Calculated properties

Q: What does r2SCAN give for BiCu3Se4 (Pmn21)?
A: The lattice constant a is 8.031 Å, the lattice constant b is 6.900 Å, the lattice constant c is 6.738 Å, the density is 6.364 g/cm³, the mean distance to the nearest neighbour is 2.430 Å and the shortest distance between two atoms is 2.369 Å.

Q: What does PBEsol+DMFT give for Sn2AgPd2 (P-3m1)?
A: The largest lasting moment of a d shell in the paramagnet is 0.015 μB, the largest instantaneous moment of a d shell is 0.672 μB and the mass enhancement of the quasiparticles is 1.009.

Q: What does HSE06 give for Al2Ni2Se5 (P-3m1) (remark: not the ground state; doubtful: it includes the strain energy of another functional's geometry)?
A: The energy of formation is -0.6 eV per atom.

Task: estimate the r2SCAN result for Sn substituting for In (next to 2 P and 2 Sb) in In5P2AsSb2 (I-4m2) (1 in 25) (remark: doubtful: the k-mesh, or the interpolation on it, may be too coarse).
Answer: mean distance from the doped site to its 4 nearest neighbours 2.719 Å

Task: estimate the AM05 result for neutral interstitial Li in PbBPO5 (P3121) (24 atoms per supercell, pure elements as reference) (remark: doubtful: it includes the strain energy of another functional's geometry).
Answer: defect formation energy 0.7 eV

Q: What does PBEsol give for LaMoN2 (P4/mmm) (remark: doubtful: it relaxed to a cell whose proportions differ from the given one's by over 8%)?
A: The density of states within about 0.4 eV of the Fermi level is 0.342 states/eV per atom, the shear modulus (Hill average) is 123.2 GPa, the Young's modulus (Hill average) is 305.7 GPa, the Poisson's ratio (Hill average) is 0.240, the longitudinal speed of sound in a polycrystal is 6.792 km/s and the transverse speed of sound in a polycrystal is 3.970 km/s.

Task: estimate the HSE06 result for Al2Sr3Ge2 (010) (Immm) (film thickness 4.8 Å).
Answer: density of states within about 0.2 eV of the Fermi level 0.790 states/eV per atom

Task: estimate the PBEsol result for PdPtCo2 (100) (P4/nmm) (film thickness 6.6 Å).
Answer: work function 4.9 eV

Task: estimate the r2SCAN result for Li2B2SeS3 (C2).
Answer: calculated band gap 2.7 eV

Q: What does LDA give for ZnNi2V (110) (P4/mmm) (film thickness 5.4 Å) (remark: doubtful: it includes the strain energy of another functional's geometry)?
A: The surface energy is 2.6 J/m².

Task: estimate the PBEsol result for an I substitutional on Te (next to 3 Cu and 1 Sn) in SnCu2Te3 (Cm) (on 1 of 15 sublattice sites).
Answer: substitution energy 0.1 eV

Q: What does r2SCAN give for PtLaAs (P63/mmc)?
A: The density of states within about 0.4 eV of the Fermi level is 0.307 states/eV per atom.

Task: estimate the revTPSS result for Al6InP4As3 (R3m).
Answer: calculated widest gap near the Fermi level 1.170 eV and calculated gap between filled and empty levels 1.170 eV

Q: What does r2SCAN+rVV10 give for PdSrF6 (R-3m) (remark: doubtful)?
A: The hole mass (harmonic mean over directions) is 4.397 m_e.

Task: estimate the optB88-vdW result for the (110) surface of Pd4SiP (I41/amd) (4.0 Å film) (remark: doubtful: it includes the strain energy of another functional's geometry).
Answer: surface energy 1.2 J/m²

Task: estimate the PBEsol result for neutral interstitial C in Ga2Ag3Sr (P-1) (simulation box of 24 atoms).
Answer: density of states within about 0.4 eV of the Fermi level 0.420 states/eV per atom